Computed values

| crystal | symmetry | functional | average electron effective mass [m0] |
|---|---|---|---|
| Zn5Te4S | Imm2 | r2SCAN+rVV10 | 0.16 |
| La3SbS6 | Cmc21 | r2SCAN+rVV10 | 1.30 |
| orthorhombic NpI<sub>3</sub> | Cmcm, orthorhombic | r2SCAN+rVV10 | 18.00 |
| trigonal YbCa<sub>3</sub>N<sub>2</sub>I<sub>2</sub> | P3m1, trigonal | r2SCAN | 0.79 |
| NaTlCu2F8 | I422 | r2SCAN | 12.00 |
| hexagonal Ru<sub>2</sub>SrO<sub>6</sub> | P6<sub>3</sub>/mcm, hexagonal | r2SCAN | 4.70 |
| trigonal PuFeSrO<sub>6</sub> | P-31c, trigonal | r2SCAN+U | 17.00 |
| Cs$_3$TaTe$_4$ | I$\bar{4}$3m | r2SCAN+rVV10 | 0.91 |
| rhombohedral PbLiF<sub>3</sub> | R3c, rhombohedral | r2SCAN | 0.48 |
| orthorhombic SrOHI | Pnma, orthorhombic | r2SCAN | 0.33 |
| BaGaF5 | P212121 | r2SCAN | 0.59 |
| monoclinic PuMn<sub>2</sub>Sr<sub>3</sub>O<sub>9</sub> | C2/m, monoclinic | r2SCAN+U | 0.61 |
| monoclinic PaLi<sub>2</sub>Cs<sub>2</sub>Se<sub>4</sub> | C2/m, monoclinic | r2SCAN+rVV10 | 7.60 |
| monoclinic NiMgGe<sub>2</sub>O<sub>6</sub> | P2<sub>1</sub>/c, monoclinic | r2SCAN+U | 0.38 |
| tetragonal Sr<sub>3</sub>Ge<sub>2</sub>O<sub>7</sub> | I4/mmm, tetragonal | r2SCAN | 0.39 |
| orthorhombic CrAlZnO<sub>4</sub> | Imma, orthorhombic | r2SCAN+U | 1.50 |
| triclinic C<sub>9</sub>H<sub>4</sub>Cl<sub>3</sub>IO | P-1, triclinic | r2SCAN+rVV10 | 3.30 |
| orthorhombic NdV<sub>2</sub>O<sub>9</sub>I | Pbcm, orthorhombic | r2SCAN | 5.00 |
| Ba5OSe4 | I4 | r2SCAN+rVV10 | 0.57 |
| cubic MnCaF<sub>6</sub> | Fm-3m, cubic | r2SCAN+U | 3.80 |
| monoclinic NpAgBr<sub>6</sub> | C2/m, monoclinic | r2SCAN+rVV10 | 5.60 |
| Cs2KAs | P63/mmc | r2SCAN+rVV10 | 0.22 |
| Cs2LiVS4 | Fddd | r2SCAN+rVV10 | 1.70 |
| monoclinic PtBiO<sub>3</sub> | P2<sub>1</sub>/m, monoclinic | r2SCAN | 1.50 |